DFT results

With r²SCAN+rVV10, we obtain for AuRuF6 (C2/m) an electron effective mass m_n* (density of states) of 11 m₀, an effective conduction band density of states (300 K) of 9.2e+20 cm^-3, an energy separation to the next conduction band of the same spin of 0.04 eV, a hole eff. mass of 2.3 m₀, a valence band DOS mass of 4.0 m₀ and a hole effective density of states (Nv) at 300 K of 2e+20 cm^-3. With r²SCAN, we obtain for Ca10V6O25 (P-6) an electron effective mass m_n* (density of states) of 14 m₀, an effective conduction band density of states (300 K) of 1.3e+21 cm^-3, an energy difference between the first and second conduction bands of 0.02 eV, a hole eff. mass of 34 m₀, a valence band DOS mass of 15 m₀ and a hole effective density of states (Nv) at 300 K of 1.4e+21 cm^-3. With r²SCAN+rVV10, we obtain for Br₃H₄MgN (P6₃, #173) an electron effective mass m_n* (density of states) of 0.33 m₀, an effective conduction band density of states (300 K) of 4.7e+18 cm^-3, an energy difference between the first and second conduction bands of 0.90 eV, a hole eff. mass of 2.9 m₀, a valence band DOS mass of 8.1 m₀ and a hole effective density of states (Nv) at 300 K of 5.8e+20 cm^-3. Calculations on Cl₆KMnNp (P3̄1c, #163) with r²SCAN+U+rVV10 yield an electron effective mass m_n* (density of states) of 20 m₀, an effective conduction band density of states (300 K) of 2.2e+21 cm^-3, an energy separation to the next conduction band of the same spin of 0.06 eV, a valence band DOS mass of 18 m₀, a hole effective density of states (Nv) at 300 K of 2e+21 cm^-3 and a valence-band separation E_v1 − E_v2 within the VBM spin channel of 0.12 eV. Calculations on BaN₄Ta₂ (Cc, #9) with r²SCAN yield an electron effective mass m_n* (density of states) of 3.4 m₀, an effective conduction band density of states (300 K) of 1.6e+20 cm^-3, an energy difference between the first and second conduction bands of 0.00 eV, a hole eff. mass of 3.4 m₀, a valence band DOS mass of 4.0 m₀ and a hole effective density of states (Nv) at 300 K of 2e+20 cm^-3. With r²SCAN, we obtain for F₇HgK₃ (Cm, #8) an electron effective mass m_n* (density of states) of 18 m₀, an effective conduction band density of states (300 K) of 2e+21 cm^-3, an energy separation to the next conduction band of the same spin of 0.02 eV, an E_CBM(opposite spin) − E_CBM of 4.17 eV, a hole eff. mass of 14 m₀ and a valence band DOS mass of 6.3 m₀. Calculations on Cs₂Ti₅O₁₁ (cesium pentatitanate) (C2/m, #12) with r²SCAN yield an electron effective mass m_n* (density of states) of 5.2 m₀, an effective conduction band density of states (300 K) of 3e+20 cm^-3, an energy difference between the first and second conduction bands of 0.13 eV, a hole eff. mass of 27 m₀, a valence band DOS mass of 14 m₀ and a hole effective density of states (Nv) at 300 K of 1.4e+21 cm^-3. Calculations on C₉H₁₆N₃O₂P (P2₁, #4) with r²SCAN+rVV10 yield an electron effective mass m_n* (density of states) of 6.0 m₀, an effective conduction band density of states (300 K) of 3.6e+20 cm^-3, an energy difference between the first and second conduction bands of 0.00 eV, a hole eff. mass of 4.6 m₀, a valence band DOS mass of 5.0 m₀ and a hole effective density of states (Nv) at 300 K of 2.8e+20 cm^-3. Calculations on C24H14O4 (P-1) with r²SCAN+rVV10 yield an electron effective mass m_n* (density of states) of 6.0 m₀, an effective conduction band density of states (300 K) of 3.7e+20 cm^-3, an energy difference between the first and second conduction bands of 0.21 eV, a hole eff. mass of 10 m₀, a valence band DOS mass of 7.7 m₀ and a hole effective density of states (Nv) at 300 K of 5.4e+20 cm^-3. Calculations on ilmenite-type MgSnO3 (R-3) with r²SCAN yield an electron effective mass m_n* (density of states) of 0.32 m₀, an effective conduction band density of states (300 K) of 4.6e+18 cm^-3, an energy difference between the first and second conduction bands of 3.20 eV, a hole eff. mass of 2.7 m₀, a valence band DOS mass of 9.0 m₀ and a hole effective density of states (Nv) at 300 K of 6.8e+20 cm^-3. Calculations on Br₆Cs₂InLa (P2₁/c, #14) with r²SCAN+rVV10 yield an electron effective mass m_n* (density of states) of 36 m₀, an effective conduction band density of states (300 K) of 5.4e+21 cm^-3, an energy difference between the first and second conduction bands of 0.00 eV, a hole eff. mass of 1.1 m₀, a valence band DOS mass of 1.8 m₀ and a hole effective density of states (Nv) at 300 K of 5.9e+19 cm^-3. Calculations on Tl3BS4 (C2) with r²SCAN+rVV10 yield an electron effective mass m_n* (density of states) of 1.1 m₀, an effective conduction band density of states (300 K) of 3.1e+19 cm^-3, an energy difference between the first and second conduction bands of 0.57 eV, a hole eff. mass of 1.2 m₀, a valence band DOS mass of 3.1 m₀ and a hole effective density of states (Nv) at 300 K of 1.4e+20 cm^-3. Calculations on AlBe₃H₉ (Cc, #9) with r²SCAN yield an electron effective mass m_n* (density of states) of 0.62 m₀, an effective conduction band density of states (300 K) of 1.2e+19 cm^-3, an energy difference between the first and second conduction bands of 0.71 eV, a hole eff. mass of 2.1 m₀, a valence band DOS mass of 3.4 m₀ and a hole effective density of states (Nv) at 300 K of 1.6e+20 cm^-3. Calculations on Cl₆K₂MnSn (P1̄, #2) with r²SCAN+U+rVV10 yield an electron effective mass m_n* (density of states) of 1.7 m₀, an effective conduction band density of states (300 K) of 5.7e+19 cm^-3, an energy separation to the next conduction band of the same spin of 0.23 eV, a hole eff. mass of 1.5 m₀, a valence band DOS mass of 1.7 m₀ and a hole effective density of states (Nv) at 300 K of 5.3e+19 cm^-3. With r²SCAN, we obtain for Sr2MnMoN4 (Pmmn) an electron effective mass m_n* (density of states) of 2.1 m₀, an effective conduction band density of states (300 K) of 7.9e+19 cm^-3, an energy separation to the next conduction band of the same spin of 0.44 eV, a hole eff. mass of 1.2 m₀, a valence band DOS mass of 3.2 m₀ and a hole effective density of states (Nv) at 300 K of 1.4e+20 cm^-3. With r²SCAN, we obtain for CaGe₂HfO₇ (C2, #5) an electron effective mass m_n* (density of states) of 0.46 m₀, an effective conduction band density of states (300 K) of 7.9e+18 cm^-3, an energy difference between the first and second conduction bands of 1.41 eV, a hole eff. mass of 3.1 m₀, a valence band DOS mass of 4.3 m₀ and a hole effective density of states (Nv) at 300 K of 2.2e+20 cm^-3. Calculations on Fr3TiF6 (Immm) with r²SCAN+U yield an electron effective mass m_n* (density of states) of 0.50 m₀, an effective conduction band density of states (300 K) of 8.8e+18 cm^-3, an energy separation to the next conduction band of the same spin of 0.09 eV, an E_CBM(opposite spin) − E_CBM of 0.04 eV, a valence band DOS mass of 16 m₀ and a hole effective density of states (Nv) at 300 K of 1.6e+21 cm^-3. Calculations on Br₅Rb₂Tl₃ (C2/m, #12) with r²SCAN+rVV10 yield an electron effective mass m_n* (density of states) of 1.9 m₀, an effective conduction band density of states (300 K) of 6.6e+19 cm^-3, an energy difference between the first and second conduction bands of 0.30 eV, a hole eff. mass of 2.1 m₀, a valence band DOS mass of 3.2 m₀ and a hole effective density of states (Nv) at 300 K of 1.4e+20 cm^-3. Calculations on C₅H₉BCl₃CuNO₃ (Cc, #9) with r²SCAN+rVV10 yield an electron effective mass m_n* (density of states) of 19 m₀, an effective conduction band density of states (300 K) of 2.1e+21 cm^-3, an energy separation to the next conduction band of the same spin of 0.00 eV, a hole eff. mass of 3.5 m₀, a valence band DOS mass of 5.1 m₀ and a hole effective density of states (Nv) at 300 K of 2.9e+20 cm^-3. With r²SCAN+U, we obtain for Ca2MnSbO6 (P21/m) an electron effective mass m_n* (density of states) of 3.0 m₀, an effective conduction band density of states (300 K) of 1.3e+20 cm^-3, an energy separation to the next conduction band of the same spin of 1.60 eV, a hole eff. mass of 3.8 m₀, a valence band DOS mass of 4.0 m₀ and a hole effective density of states (Nv) at 300 K of 2e+20 cm^-3. With r²SCAN, we obtain for B₂Cu₂O₆Zn (P2₁/c, #14) an electron effective mass m_n* (density of states) of 18 m₀, an effective conduction band density of states (300 K) of 1.9e+21 cm^-3, an energy separation to the next conduction band of the same spin of 0.00 eV, a hole eff. mass of 5.6 m₀, a valence band DOS mass of 9.0 m₀ and a hole effective density of states (Nv) at 300 K of 6.8e+20 cm^-3. With r²SCAN+rVV10, we obtain for AsK₂S₄Sr (P1, #1) an electron effective mass m_n* (density of states) of 3.6 m₀, an effective conduction band density of states (300 K) of 1.7e+20 cm^-3, an energy difference between the first and second conduction bands of 0.73 eV, a hole eff. mass of 3.7 m₀, a valence band DOS mass of 4.8 m₀ and a hole effective density of states (Nv) at 300 K of 2.6e+20 cm^-3. Calculations on CsF₆PbTl (P312, #149) with r²SCAN yield an electron effective mass m_n* (density of states) of 10 m₀, an effective conduction band density of states (300 K) of 8.5e+20 cm^-3, an energy difference between the first and second conduction bands of 1.95 eV, a hole eff. mass of 6.9 m₀, a valence band DOS mass of 13 m₀ and a hole effective density of states (Nv) at 300 K of 1.2e+21 cm^-3. With r²SCAN+rVV10, we obtain for C30H28S2 (P-1) an electron effective mass m_n* (density of states) of 7.7 m₀, an effective conduction band density of states (300 K) of 5.3e+20 cm^-3, an energy difference between the first and second conduction bands of 0.65 eV, a hole eff. mass of 2.9 m₀, a valence band DOS mass of 4.4 m₀ and a hole effective density of states (Nv) at 300 K of 2.3e+20 cm^-3. With r²SCAN+rVV10, we obtain for Br₂ClPbTl (Cmcm, #63) an electron effective mass m_n* (density of states) of 0.86 m₀, an effective conduction band density of states (300 K) of 2e+19 cm^-3, an energy difference between the first and second conduction bands of 0.03 eV, a hole eff. mass of 0.88 m₀, a valence band DOS mass of 1.4 m₀ and a hole effective density of states (Nv) at 300 K of 3.9e+19 cm^-3. With r²SCAN+rVV10, we obtain for ScThI6 (P-31m) an electron effective mass m_n* (density of states) of 3.5 m₀, an effective conduction band density of states (300 K) of 1.6e+20 cm^-3, an energy separation to the next conduction band of the same spin of 0.34 eV, a hole eff. mass of 4.5 m₀, a valence band DOS mass of 7.1 m₀ and a hole effective density of states (Nv) at 300 K of 4.7e+20 cm^-3. Calculations on Cu₂SSeTeZr (C2/m, #12) with r²SCAN yield an electron effective mass m_n* (density of states) of 1.3 m₀, an effective conduction band density of states (300 K) of 3.7e+19 cm^-3, an energy difference between the first and second conduction bands of 0.46 eV, a hole eff. mass of 0.64 m₀, a valence band DOS mass of 1.0 m₀ and a hole effective density of states (Nv) at 300 K of 2.6e+19 cm^-3. Calculations on BiKO₈Te₂ (C2/c, #15) with r²SCAN yield an electron effective mass m_n* (density of states) of 1.4 m₀, an effective conduction band density of states (300 K) of 4.2e+19 cm^-3, an energy difference between the first and second conduction bands of 0.74 eV, a hole eff. mass of 1.7 m₀, a valence band DOS mass of 1.7 m₀ and a hole effective density of states (Nv) at 300 K of 5.4e+19 cm^-3. Calculations on Ba₂Se₇SrTh (Imm2, #44) with r²SCAN+rVV10 yield an electron effective mass m_n* (density of states) of 1.8 m₀, an effective conduction band density of states (300 K) of 5.9e+19 cm^-3, an energy difference between the first and second conduction bands of 0.94 eV, a hole eff. mass of 1.2 m₀, a valence band DOS mass of 2.2 m₀ and a hole effective density of states (Nv) at 300 K of 8.3e+19 cm^-3. With r²SCAN, we obtain for CuFr₄O₇Si₂ (P1̄, #2) an electron effective mass m_n* (density of states) of 14 m₀, an effective conduction band density of states (300 K) of 1.3e+21 cm^-3, an energy separation to the next conduction band of the same spin of 0.88 eV, a hole eff. mass of 50 m₀, a valence band DOS mass of 14 m₀ and a hole effective density of states (Nv) at 300 K of 1.4e+21 cm^-3. Calculations on Na₃S₆Sm₂Y (C2/m, #12) with r²SCAN yield an electron effective mass m_n* (density of states) of 1.4 m₀, an effective conduction band density of states (300 K) of 4.1e+19 cm^-3, an energy difference between the first and second conduction bands of 0.39 eV, a hole eff. mass of 1.3 m₀, a valence band DOS mass of 3.0 m₀ and a hole effective density of states (Nv) at 300 K of 1.3e+20 cm^-3. Calculations on SrLaCoMnO6 (Cm) with r²SCAN+U yield an electron effective mass m_n* (density of states) of 10 m₀, an effective conduction band density of states (300 K) of 8.5e+20 cm^-3, an energy separation to the next conduction band of the same spin of 0.02 eV, a hole eff. mass of 0.96 m₀, a valence band DOS mass of 2.1 m₀ and a hole effective density of states (Nv) at 300 K of 7.9e+19 cm^-3.